{"compound": "amorphous Ti0.48La0.35Nb0.17O1.91", "method": "r²SCAN+rVV10", "remark": "a learned potential made the glass", "density [g/cm³]": 5.079, "Young's modulus [GPa]": 99.838, "mean coordination of the cations": 6.322, "mean bond length [Å]": 2.191, "formation energy [eV/atom]": -3.444}
{"compound": "amorphous Ge0.39S0.38Sb0.23", "method": "r²SCAN+rVV10", "remark": "a learned potential made the glass", "density [g/cm³]": 4.37}
{"compound": "amorphous silicon lanthanum oxynitride (La/(Si+La) = 0.34, N/(N+O) = 0.26)", "method": "r²SCAN+rVV10", "remark": "a learned potential made the glass", "density [g/cm³]": 4.17}
{"compound": "amorphous Sb0.36Se0.33Te0.31", "method": "r²SCAN+rVV10", "remark": "a learned potential made the glass", "density [g/cm³]": 5.54}
{"compound": "amorphous Si70Ta25Al5 oxide", "method": "a learned potential", "density [g/cm³]": 3.373, "number density [atoms/nm³]": 63.039, "mean coordination of the cations": 4.268}
{"compound": "amorphous Se0.43As0.29Ge0.28", "method": "r²SCAN+rVV10", "remark": "a learned potential made the glass", "density [g/cm³]": 4.55}
{"compound": "amorphous Al0.7La0.16Sr0.14O1.43", "method": "r²SCAN+rVV10", "remark": "a learned potential made the glass", "density [g/cm³]": 3.911, "Young's modulus [GPa]": 90.476, "mean coordination of the cations": 5.048, "mean bond length [Å]": 2.099, "formation energy [eV/atom]": -3.337}
{"compound": "amorphous Hf0.52Ti0.48Ox", "method": "r²SCAN+rVV10", "remark": "a learned potential made the glass", "density [g/cm³]": 7.001, "Young's modulus [GPa]": 120.088, "mean coordination of the cations": 6.085, "mean bond length [Å]": 2.033, "formation energy [eV/atom]": -3.515}
{"compound": "amorphous hafnium silicon oxynitride (Si/(Hf+Si) = 0.13, N/(N+O) = 0.07)", "method": "r²SCAN+rVV10", "remark": "a learned potential made the glass", "density [g/cm³]": 8.72}
{"compound": "amorphous Si0.59B0.27Li0.08P0.06O1.78", "method": "r²SCAN+rVV10", "remark": "a learned potential made the glass", "density [g/cm³]": 2.203, "Young's modulus [GPa]": 52.230, "mean coordination of the cations": 3.701, "mean bond length [Å]": 1.582, "formation energy [eV/atom]": -2.793}
{"compound": "amorphous Fe82Nb18", "method": "r²SCAN", "remark": "a learned potential made the glass", "density [g/cm³]": 7.933, "mean coordination": 12.605, "mean bond length [Å]": 2.656, "formation energy [eV/atom]": 0.145}
{"compound": "amorphous Fe0.62P0.2Co0.18", "method": "r²SCAN", "remark": "a learned potential made the glass", "density [g/cm³]": 7.355, "mean coordination": 12.19, "mean bond length [Å]": 2.541, "formation energy [eV/atom]": -0.122}